First-principles data

Calculations on LiZrRuRh (space group F-43m) with r2SCAN+rVV10 yield an energy width of the hyperbolic regime of 0.00 eV, a C* of 17, a CIELAB lightness of 76, a CIELAB a* of 17, a yellowness (b*) of -1 and a smallest principal value of ħω_p of 5.42 eV.
With DFT (r2SCAN), we obtain for orthorhombic MgZnAl (space group Amm2) an energy width of the hyperbolic regime of 0.00 eV, a C* of 1, a CIELAB lightness of 93, a CIELAB a* of -1, a yellowness (b*) of 0.00 and a smallest principal value of ħω_p of 4.81 eV.